When the gas-phase oxidative-addition reaction [Ir(acac)(CO)2] + HCl → [IrH(acac)Cl(CO)2] (acac: acetylacetonate) is calculated with r²SCAN-D4//ωB97X-D3(BJ) (remark: the same calculation in ωB97M-V missed its lab check on transition metals' reaction enthalpies), the enthalpy change from reactants to products at 298 K is -49.1 kJ/mol. We ran rev-vdW-DF2//PBE0-D3(BJ) on the gas-phase reaction CF3CHCHC(CF3)O → CF2CCHC(CF3)O + HF (remark: not checked against measurements) and found that its molar enthalpy of reaction at 298 K is 169.8 kJ/mol. When the reaction MoO2Br2(g) + SiH4(g) → MoO2(SiH3)Br(g) + HBr(g) is calculated with PW6B95-D3(BJ)//ωB97X-D3(BJ) (remark: not checked against measurements; a species has a lower, rearranged form), the enthalpy change from reactants to products at 298 K is 116.3 kJ/mol. We ran ωB97M-V//PBE0-D3(BJ) on the gas-phase reaction POCl3 + H2O → POCl2(OH) + HCl (remark: not checked against measurements) and found that its reaction enthalpy change, ΔH_rxn (298 K) is -44.3 kJ/mol, its Gibbs free energy of reaction at 298 K and 1 bar is -46 kJ/mol, its Gibbs free energy of reaction at 500 K and 1 bar is -48 kJ/mol and its Gibbs free energy of reaction at 700 K and 1 bar is -49 kJ/mol. We ran r²SCAN-D4//PBE0-D3(BJ) on the gas-phase reaction Rh(iPr-amd)(C2H4)2 + H2 → RhH(C2H4)2 + HiPr-amd (iPr-amd: N,N'-diisopropylacetamidinato) (remark: not checked against measurements) and found that its reaction enthalpy change, ΔH_rxn (298 K) is 84.7 kJ/mol. We ran rev-vdW-DF2//PBE0-D3(BJ) on the gas-phase reaction cyclo[CH(SiCl3)CHCHCHCH] → cyclo[C(SiCl2)CHCHCHCH] + HCl (remark: not checked against measurements) and found that its molar enthalpy of reaction at 298 K is 266.7 kJ/mol. We ran ωB97M-V//PBE0-D3(BJ) on the gas-phase reaction Al(N(CH3)2)2(Me-amd) → Al(N(CH3)2)2 + Me-amd (Me-amd: N,N'-dimethylacetamidinate) (remark: not checked against measurements) and found that its molar enthalpy of reaction at 298 K is 499.3 kJ/mol. When the gas-phase reaction CH3N(CH3)CHCH2 → CH3N(CH2)CHCH2 + H is calculated with rev-vdW-DF2//PBE0-D3(BJ) (remark: not checked against measurements), the molar enthalpy of reaction at 298 K is 366.3 kJ/mol. We ran ωB97M-V//PBE0-D3(BJ) on the gas-phase reaction In(iBu)Cl2 → InHCl2 + Me2C=CH2 (remark: not checked against measurements) and found that its reaction enthalpy change, ΔH_rxn (298 K) is 100.9 kJ/mol, its Gibbs free energy of reaction at 298 K and 1 bar is 51 kJ/mol, its Gibbs free energy of reaction at 500 K and 1 bar is 14 kJ/mol and its Gibbs free energy of reaction at 700 K and 1 bar is -23 kJ/mol. When the gas-phase reaction LaCp3 + NH3 → LaCp2(NH2) + CpH is calculated with ωB97M-V//PBE0-D3(BJ) (remark: not checked against measurements), the reaction enthalpy change, ΔH_rxn (298 K) is 134.2 kJ/mol, the Gibbs free energy of reaction at 298 K and 1 bar is 114 kJ/mol, the Gibbs free energy of reaction at 500 K and 1 bar is 100 kJ/mol and the Gibbs free energy of reaction at 700 K and 1 bar is 85 kJ/mol. We ran r²SCAN-D4//ωB97X-D3(BJ) on the ligand redistribution CuCl(g) + Zn(C2H5)2(g) → Cu(C2H5)(g) + Zn(C2H5)Cl(g) (remark: not checked against measurements) and found that its enthalpy change from reactants to products at 298 K is -38.6 kJ/mol. When the ligand redistribution CuCl(g) + SiH2I2(g) → CuI(g) + SiH2ClI(g) is calculated with CCSD(T)//ωB97X-D3(BJ) (remark: not checked against measurements), the enthalpy change from reactants to products at 298 K is -53.8 kJ/mol. When the gas-phase reaction Ru(acac)2(cod) + H2 → RuH(acac)(cod) + Hacac (acac: acetylacetonato, cod: 1,5-cyclooctadiene) is calculated with ωB97M(2)//PBE0-D3(BJ) (remark: not checked against measurements), the reaction enthalpy change, ΔH_rxn (298 K) is 83.9 kJ/mol. When the gas-phase reaction CH3NC(CH3)NCH2 → CH3C(N)NCH2 + CH3 is calculated with ωB97M-V//PBE0-D3(BJ) (remark: not checked against measurements), the molar enthalpy of reaction at 298 K is 317.4 kJ/mol. We ran PBE0-D3(BJ)//ωB97X-D3(BJ) on the gas-phase reaction CoCp(CO)2 + Si(NH2)4 → Co(NHSi(NH2)3)(CO)2 + CpH (second reactant: a molecular model of an amino group; surface modeled: silicon nitride) (remark: not checked against measurements; the new group bends back onto the metal, which a surface may not allow; a ground state's spin is unsure) and found that its enthalpy change from reactants to products at 298 K is 105.9 kJ/mol. When the gas-phase reaction Ru(cymene)(chd) → Ru(cymene) + chd (chd: 1,3-cyclohexadiene, cymene: p-cymene) is calculated with rev-vdW-DF2//PBE0-D3(BJ) (remark: not checked against measurements), the molar enthalpy of reaction at 298 K is 379.6 kJ/mol. We ran r²SCAN+rVV10//PBE0-D3(BJ) on the gas-phase reaction CH2CHCHCO → CH2CHCH + CO (remark: not checked against measurements; a species has a lower, rearranged form) and found that its molar enthalpy of reaction at 298 K is 278.7 kJ/mol. When the gas-phase protolysis Zn(CH3)2 + HCl → Zn(CH3)Cl + CH4 is calculated with CCSD(T)//ωB97X-D3(BJ), the enthalpy change from reactants to products at 298 K is -154.8 kJ/mol. We ran ωB97M-V//PBE0-D3(BJ) on the gas-phase reaction CH3CH(CH3)CH(CH3)CH3 → 2 CH3CHCH3 (remark: not checked against measurements) and found that its molar enthalpy of reaction at 298 K is 346.8 kJ/mol. We ran r²SCAN-D4//PBE0-D3(BJ) on the gas-phase reaction Ru(Me-amd)2(CO)2 + NH3 → Ru(NH2)(Me-amd)(CO)2 + HMe-amd (Me-amd: N,N'-dimethylacetamidinato) (remark: not checked against measurements) and found that its reaction enthalpy change, ΔH_rxn (298 K) is 111.3 kJ/mol. We ran PW6B95-D3(BJ)//ωB97X-D3(BJ) on the gas-phase abstraction Cu(iPr-amd) + Cl → Cu(CH3CH(CH3)NC(CH3)NC(CH3)CH3) + HCl (iPr-amd: N,N'-diisopropylacetamidinate) (remark: the same calculation in ωB97M-V missed its lab check on transition metals' reaction enthalpies) and found that its enthalpy change from reactants to products at 298 K is -103.0 kJ/mol. When the gas-phase reaction TaH3Cp2 → TaHCp2 + H2 is calculated with r²SCAN+rVV10//PBE0-D3(BJ) (remark: not checked against measurements), the molar enthalpy of reaction at 298 K is 127.8 kJ/mol. When the gas-phase reaction WF6 + HCl → WClF5 + HF is calculated with PW6B95-D3(BJ)//ωB97X-D3(BJ) (remark: the same calculation in ωB97M-V missed its lab check on transition metals' reaction enthalpies), the enthalpy change from reactants to products at 298 K is 34.9 kJ/mol. We ran CCSD(T)//PBE0-D3(BJ) on the gas-phase reaction Ga(OMe)3 + HF → GaF(OMe)2 + MeOH (remark: not checked against measurements) and found that its reaction enthalpy change, ΔH_rxn (298 K) is -21.2 kJ/mol.